Relaxed structures from a DFT study of the aqueous oxidation of the Ge-Ge bond of GeH2(GeH3)-GeH3 (a cluster model of germanium) by HO2⁻; no further explicit waters, one-step oxidation

They can include metastable forms and fragments. Learned potentials proposed many of the starting structures.

The reactants' complex (3 Ge, 9 H and 2 O atoms, charge -1, singlet), relaxed in B3LYP-D4 in a continuum of water:
14
pbc="F F F"
Ge 1.354 -1.472 -0.967
Ge 0.69 0.858 -0.724
Ge 0.009 1.305 1.572
O -3.275 0.201 -0.196
O -2.519 -1.062 -0.382
H 1.555 -1.857 -2.449
H 2.681 -1.731 -0.222
H 0.283 -2.407 -0.369
H 1.88 1.773 -1.096
H -0.463 1.185 -1.696
H -0.699 2.67 1.709
H 1.244 1.309 2.498
H -0.954 0.207 2.072
H -1.787 -0.979 0.251

The products' complex (3 Ge, 9 H and 2 O atoms, charge -1, singlet), relaxed in B3LYP-D4 in a continuum of water:
14
pbc="F F F"
Ge -0.441 -1.908 -0.3
Ge -1.947 -0.345 0.817
Ge 1.989 1.447 -0.58
O 0.367 2.116 -0.433
O -1.048 1.1 1.422
H 0.715 -2.318 0.635
H 0.163 -1.287 -1.576
H -1.21 -3.185 -0.704
H -2.594 -0.962 2.076
H -3.067 0.133 -0.143
H 2.223 0.306 0.451
H 2.237 0.857 -1.999
H 3.074 2.536 -0.333
H -0.459 1.511 0.668
